We ran r2SCAN+D3(BJ)+SOC on the (100) surface of CeCu2Si2 (I4/mmm, no. 139) (8.1 Å thick film) (remark: doubtful: it includes the strain energy of another functional's geometry) and found that its surface energy is 2.08 J/m2. When the (110) surface of PdAu4Ag4 (I4/mmm, no. 139) (12.2 Å thick film) is calculated with MS0 (remark: doubtful: it includes the strain energy of another functional's geometry), the surface energy is 1.07 J/m2. When the (110) surface of Mg2AuAg (Fm-3m, no. 225) (13.9 Å thick film) is calculated with vdW-DF-cx (remark: doubtful: it includes the strain energy of another functional's geometry), the surface energy is 1.09 J/m2. When the (001) surface of Zr2MoGe6 (C222, no. 21) (20.6 Å thick film) is calculated with PET-OMAD-S (machine-learned potential), the surface energy is 1.51 J/m2. We ran LDA on the (001) surface of TiVSi4 (C2/m, no. 12) (21.2 Å thick film) (remark: doubtful: it includes the strain energy of another functional's geometry) and found that its surface energy is 1.66 J/m2. When the (10-10) surface of Nb2CuZn3 (P63/mmc) (8.7 Å film) is calculated with PBEsol, the surface energy is 2.04 J/m2. We ran r2SCAN+SOC on the (101) surface of MoPt3Cu2 (P4/mmm, no. 123) (5.3 Å thick film) (remark: doubtful: it includes the strain energy of another functional's geometry) and found that its surface energy is 2.00 J/m2. When the (11-20) surface of Au2In2SnBi (R3m, no. 160) (9.3 Å thick film) is calculated with PBEsol, the surface energy is 0.63 J/m2. We ran PBEsol on the (010) surface of AgCoF4 (Cmmm, no. 65) (14.5 Å thick film) (remark: not the ground state) and found that its surface energy is 0.17 J/m2. When the (100) surface of AgCu2Al2 (P4/mbm) (10.7 Å film) is calculated with HSE06 (remark: doubtful: it includes the strain energy of another functional's geometry), the surface energy is 1.03 J/m2. When the (001) surface of IrNi (I41/amd, no. 141) (11.2 Å thick film) is calculated with LDA (remark: doubtful: it includes the strain energy of another functional's geometry), the surface energy is 3.86 J/m2. We ran MS-PBEl on the (110) surface of CaYPt2 (P4/mmm, no. 123) (4.9 Å thick film) (remark: doubtful: it includes the strain energy of another functional's geometry) and found that its surface energy is 0.88 J/m2. When the (101) surface of V3Ni2 (I4/mmm) (9.9 Å film) is calculated with SCAN+rVV10 (remark: doubtful: it includes the strain energy of another functional's geometry), the surface energy is 3.37 J/m2. When the (100) surface of CaRh2GaGe (P4/nmm, no. 129) (4.1 Å thick film) is calculated with vdW-DF (remark: doubtful: it includes the strain energy of another functional's geometry), the surface energy is 1.11 J/m2. We ran HSE06 on the (100) surface of In4AlN5 (I-4m2, no. 119) (5.1 Å thick film) (remark: doubtful: the cells may differ in a second way, such as a distortion that only some of them made, so their differences needn't come from the stated change) and found that its surface energy is 1.66 J/m2. When the (110) surface of InNiSb (F-43m, no. 216) (6.6 Å thick film) is calculated with PBEsol, the surface energy is 0.79 J/m2. We ran PBEsol on the (001) surface of AgCuO2 (P21/c, no. 14) (9.6 Å thick film) and found that its surface energy is 0.89 J/m2. We ran PBEsol on the (110) surface of Co2C (Pnnm, no. 58) (9.1 Å thick film) and found that its surface energy is 2.57 J/m2. We ran HSE06 on the (11-20) surface of KBaSb (P63/mmc, no. 194) (8.9 Å thick film) and found that its surface energy is 0.43 J/m2. We ran rev-vdW-DF2 on the (001) surface of MgCd2S3 (Immm, no. 71) (11.3 Å thick film) (remark: doubtful: it includes the strain energy of another functional's geometry) and found that its surface energy is 0.82 J/m2. We ran SG4 on the (11-20) surface of K2MgCoH6 (P-3m1) (11.5 Å film) (remark: doubtful: it includes the strain energy of another functional's geometry) and found that its surface energy is 0.25 J/m2. We ran LDA on the (110) surface of Ca2Zn3Ge (Pmc21, no. 26) (11.4 Å thick film) (remark: doubtful: it includes the strain energy of another functional's geometry) and found that its surface energy is 1.56 J/m2. When the (110) surface of Ti4CoPd (P4/mmm, no. 123) (8.5 Å thick film) is calculated with PBEsol, the surface energy is 2.16 J/m2. We ran WC on the (110) surface of AgSnBi (I4mm, no. 107) (11.9 Å thick film) (remark: doubtful: it includes the strain energy of another functional's geometry) and found that its surface energy is 0.42 J/m2. We ran PBEsol on the (010) surface of SrInClBr2 (P21/m, no. 11) (7.1 Å thick film) and found that its surface energy is 0.21 J/m2. When the (010) surface of Sc4BBrCl4 (C2/m) (7.1 Å film) is calculated with PET-OMAD-S (machine-learned potential), the surface energy is 0.94 J/m2. We ran r2SCAN on the (100) surface of Rb2ZnAsH (P21/m) (13.4 Å film) and found that its surface energy is 0.13 J/m2. When the (100) surface of Cd4FeOSe4 (I-4) (4.5 Å film) is calculated with CHGNet 0.3.0 (machine-learned potential), the surface energy is 0.25 J/m2. When the (11-20) surface of PdAuSnSb (P3m1, no. 156) (6.3 Å thick film) is calculated with r2SCAN+SOC (remark: doubtful: it includes the strain energy of another functional's geometry), the surface energy is 0.80 J/m2. When the (110) surface of NbRuRhAl (P4mm, no. 99) (8.5 Å thick film) is calculated with PBEsol, the surface energy is 2.33 J/m2. When the (001) surface of Co2PtNi2 (C2/m, no. 12) (8.1 Å thick film) is calculated with HSE06 (remark: doubtful: it includes the strain energy of another functional's geometry), the surface energy is 1.63 J/m2. We ran r2SCAN+D4 on the (11-20) surface of LaAg2Zn (R-3m, no. 166) (11.4 Å thick film) and found that its surface energy is 1.11 J/m2.